BLYP gives Sn2SiGe2 in R3m (-1.2% biaxial strain in the (0001) plane) a DOS within ~0.2 eV of EF of 0.088 states/eV per atom.
PET-OMAD-S (machine-learned potential) predicts that Pd2GaPb3 in #42 (remark: without LO-TO splitting) has a highest optical phonon frequency at Γ of 155 cm⁻¹.
As measured, unstrained GaSb (F-43m) has a density of 5.6137 g/cm³ (single crystal, 298 K). r2SCAN predicts that gallium antimonide (GaSb) in #205 (+0.8% biaxial strain in the (111) plane) has a unit-cell edge length a of 7.543 angstrom, a density of 5.927 g/cc, an average distance from each atom to its closest neighbor of 2.635 angstrom, a distance from gallium to the closest atom in its first coordination shell of 2.631 angstrom, a longest center-to-vertex distance in the Ga coordination polyhedron of 2.725 angstrom and an εzz (z normal to the (111) plane) of -0.414 %.
PBEsol gives In2Al2As3Sb in R3m a ΔEf of -0.21 eV/atom.
r2SCAN+rVV10 predicts that Ge2Cu3ZnO6 in #99 (remark: doubtful) has a net magnetization of 0.05 μB/atom.
GFN1-xTB (tight binding) predicts that boron phosphide (BP) in #194 (+1.5% biaxial strain in the (0001) plane, other dimensions held) (remark: doubtful) has a hole effective mass (harmonic mean over directions) of 0.536 m_0.
HSE06 gives FeAu7 in #139 a calculated band gap Eg of 0.00 eV.
SevenNet-l3i5 (machine-learned potential) predicts that PtRhNiAl3 in #99 has a G_Hill of 29.65 GPa, a polycrystalline Young's modulus (Hill) of 84.41 GPa, a second-order elastic constant C11 of 196.3 GPa, a second-order elastic constant C12 of 182.2 GPa, a second-order elastic constant C13 of 176.2 GPa and a second-order elastic constant C33 of 190.4 GPa.
r2SCAN predicts that PbAg2GeO4 in #23 (at 4 GPa) has a unit-cell edge length a of 5.853 angstrom, a lattice parameter b of 5.983 angstrom, a lattice parameter c of 6.515 angstrom, a density of 8.146 g/cc, an average distance from each atom to its closest neighbor of 1.996 angstrom and a distance from silver to the closest atom in its first coordination shell of 2.246 angstrom.
PBEsol predicts that CrRh in #221 has a net magnetization of 1.50 μB/atom.
PBEsol predicts that Cu2FeGeSe4 in #31 (remark: not the ground state) has a DOS within ~0.4 eV of EF of 0.430 states/eV per atom, a degree of spin polarisation around EF of -54.27 % and a largest atomic spin magnetic moment of 3.018 Bohr magnetons.
SCAN0 gives SrGa2P2 in #194 (on the lattice of SrAl2P2) a calculated band gap Eg of 1.51 eV.
PBEsol gives LiAgBi2Se4 in #10 a calculated direct gap Eg,dir of 0.763 eV.
HSE06 predicts that Ba2ScBiSn2O9 in #65 has a calculated band gap Eg of 3.43 eV.
HSE06 predicts that FeSi5 in #140 (on the lattice of FeGa5) has a DOS within ~0.4 eV of EF of 0.281 states/eV per atom, a degree of spin polarisation around EF of 37.99 % and a largest atomic spin magnetic moment of 2.986 Bohr magnetons.
PET-OMAD-S (machine-learned potential) gives BaSrTe2 in #123 a B0 of 32 GPa.